{"compound": "C1 Se2 Ti6", "space_group": "C2/m", "method": "r2SCAN", "B0 [GPa]": 147}
{"compound": "Ca3 Ge3 Pt2", "space_group": "Cmcm", "system": "neutral Pt vacancy, Pt-rich", "method": "PBEsol", "E_form [eV]": 2.5}
{"compound": "Nd1 Sb1 Se1", "space_group": "P4/nmm", "method": "r²SCAN+rVV10", "density [g/cm^3]": 7.14, "energy relative to competing phases [meV per atom]": -85, "density of states at the Fermi energy [per eV per atom]": 0.08}
{"compound": "Ca5Rh14B10", "space_group": "Fmmm", "system": "(111) surface", "method": "r2SCAN", "surface energy [J/m2]": 1.9}